When a neutral titanium vacancy (VTi) (site 4 of 4) in Ti<sub>3</sub>Te<sub>5</sub> in P-1, no. 2 (tellurium-rich, 32 atoms/cell) is calculated with PBEsol, the E<sub>f</sub> is 0.58 eV.

We ran PBEsol on lead incorporated on the antimony sublattice (PbSb) in Y<sub>4</sub>SiSb<sub>2</sub> in I-42d, no. 122 (1 of 8 replaced) and found that its substitutional energy is 1.14 eV.

We ran r2SCAN+SOC on the (110) surface of TiRuRhIn in F-43m (4.4 Å film) and found that its density of states N(E) averaged over approximately E<sub>F</sub> ± 0.2 eV is 0.681 states/eV per atom.

When Cs<sub>2</sub>AgAs in Cmcm, no. 63 is calculated with vdW-DF2, the hole effective mass (harmonic mean over directions) is 1.339 m_e.